| Crystal | Symmetry | System | Functional | Result |
|---|---|---|---|---|
| orthorhombic B3N2P | Imm2, no. 44 | biaxially strained by -1.5% in the (100) plane | GFN1-xTB (tight binding) | cell volume per atom 8 Å3/atom |
| Na3Ag3Sb2 | R-3m | - | r2SCAN | lattice parameter a 5.704 Å; c-axis length 22.01 Å; density 5.110 g/cc; mean nearest-neighbor separation 2.965 Å |